DFT results

We ran DFT (PBEsol) on Ca2HfO6Ti (I4/m) (1.5 GPa) (remark: doubtful) and found that its m_e* is 1.04 m0. When Ag6O6S (R-3) is calculated with DFT (r2SCAN) (remark: doubtful: the gap is so narrow that the bands may be inverted), the m_e* is 0.95 m0. We ran DFT (PBEsol) on MgV2O5 (Cmcm) and found that its m_e* is 2.29 m0. We ran vdW-DF-cx on AgAlMg2Te4 (I-42m) (biaxially strained by -0.5% in the (100) plane) and found that its m_e* is 0.15 m0.